| formula | space group | system | method | density [g/cc] | atomization energy per atom [eV per atom] | D(EF) [per eV per atom] |
|---|---|---|---|---|---|---|
| CoAl3 | Cmcm | without spin polarization | r2SCAN meta-GGA | 4.29 | 4.20 | 0.298 |